First-principles data

[r²SCAN+SOC] La2Rh3Ge [P63/mmc], neutral Ge vacancy, 36-atom cell, from the pure elements (remark: doubtful: it includes the strain energy of another functional's geometry): formation enthalpy = 2.45 eV
[DFT-PBEsol] In7Te10 [R32, no. 155]: calculated widest gap in the density of states around EF = 0.845 eV, calculated energy gap between occupied and unoccupied states = 0.845 eV
[DFT-PBEsol] Co3Ti2Y [P4/mmm, no. 123], Hf_Ti defect, 1 of 8 replaced: density of states N(E) averaged over approximately EF ± 0.4 eV = 0.872 states/eV per atom, near-EF spin polarization = -2.61 %, M_tot per cell = 1.548 Bohr magnetons, largest local magnetic moment (spin contribution) = 0.306 Bohr magnetons
[r²SCAN+D3(BJ)] ordered Zr0.5Ti0.5Te0.5SeS0.5 [P2/m, no. 10]: D_calc = 5.197 g cm⁻³, average nearest-neighbor distance = 2.565 Å, a = 6.383 Å, unit-cell edge length b = 3.655 Å, c lattice constant = 12.52 Å, conventional unit-cell parameter β = 92.13 degrees
[MACE-MPA-0 (machine-learned potential)] ordered In0.25Ga0.75P0.5Sb0.5 [R3m, no. 160], Ga_P (q = 0) defect (site 2 of 2), 32-atom supercell, referenced to the pure elements: formation enthalpy = 1.08 eV
[DFT-r2SCAN] barium metaniobate [C2/m, no. 12], (110)-oriented surface, 10.8 Å thick film: CBM depth below vacuum = 2.63 eV
[DFT-HSE06] Sn3HfO8 [Immm, no. 71], V_O (q = 0) defect (site 2 of 3), 24-atom simulation cell: calculated widest gap in the density of states around EF = 2.191 eV, calculated energy gap between occupied and unoccupied states = 2.191 eV
[DFT-HSE06] Al4Ga3P2As5 [R3m, no. 160], Ge_As defect (site 1 of 5), 1 of 15 replaced (remark: doubtful: it includes the strain energy of another functional's geometry): substitution energy E_sub = 1.71 eV